Calculated properties

When RbCuO2(100) (space group C2/c) (9.6 Å thick film) is calculated with r2SCAN, the VBM depth below vacuum is 5.12 eV.

When LaAlGeO5 (space group C2/c) is calculated with HSE06, the V/N is 12.0 Å3/atom.